First-principles data

Hole-type charge carriers in Ba$_2$SrS$_3$ (P-3m1) was studied in r2SCAN + spin-orbit coupling, where its peak relaxation-time-normalized power factor at 300 K equals 19 ×10¹⁰ W/(m K² s), its peak relaxation-time-normalized power factor at 600 K equals 50 ×10¹⁰ W/(m K² s) and its peak relaxation-time-normalized power factor at 900 K equals 66 ×10¹⁰ W/(m K² s).

Conduction-band electrons in Cu$_2$ZnSiSe$_3$S (Cm) was studied in r2SCAN + spin-orbit coupling, where its peak relaxation-time-normalized power factor at 300 K equals 4.1 ×10¹⁰ W/(m K² s), its peak relaxation-time-normalized power factor at 600 K equals 15 ×10¹⁰ W/(m K² s) and its peak relaxation-time-normalized power factor at 900 K equals 32 ×10¹⁰ W/(m K² s).